DFT results

Within LDA, LaNbN2Cl2 [R3m] is found to have a hole effective mass (harmonic mean over directions) of 2.938 mₑ.